Computed values

the aqueous cleavage of the Ga-As bond of Ga(OH)2(H2O)-AsH2 (a cluster model of GaAs) by OH⁻, 4 further explicit waters, etchant at 1 mol/L, hydrolysis by PBE0-D3(BJ)/SMD//B3LYP-D4 (remark: this method missed its lab check; no saddle was found, so a constrained structure stands in for it; includes the metal's uptake of water; the metal may hold too few waters) => Gibbs energy of the first transition state relative to the separated reactants (Ga-O forms and Ga-As breaks, 25 °C) 29.9 kJ/mol
aqueous cleavage of the Ge-O bond of GeH2(GeH3)-OH (a cluster model of germanium) by F⁻, 3 further explicit waters, etchant at 1 mol/L, associative path by ωB97M-V/C-PCM//B3LYP-D4 (remark: this method missed its lab check; no saddle was found, so a constrained structure stands in for it) => Gibbs energy of the first transition state relative to the separated reactants (Ge-F forms, 25 °C) 59.3 kJ/mol, Gibbs energy of the second transition state relative to the separated reactants (Ge-O breaks, 25 °C) 83.6 kJ/mol
breaking of the Si-N bond by HF2⁻(aq) in SiN_x modeled as the cluster SiF3-NHSiH3, 3 further explicit waters, etchant at 1 mol/L, associative path by r2SCAN-D4/SMD//B3LYP-D4 (remark: this method missed its lab check; the vibrations don't confirm a saddle) => Gibbs energy of the first transition state relative to the separated reactants (Si-F forms, 25 °C) 21.5 kJ/mol
neutral hydrolysis of the B-F bond of [B(OH)F2-F]⁻ in water, 3 further explicit waters, in pure water, dissociative path by PBE0-D3(BJ)/SMD//B3LYP-D4 (remark: this method missed its lab check; no saddle was found, so a constrained structure stands in for it) => Gibbs energy of the first transition state relative to the separated reactants (B-F breaks, 25 °C) 87.9 kJ/mol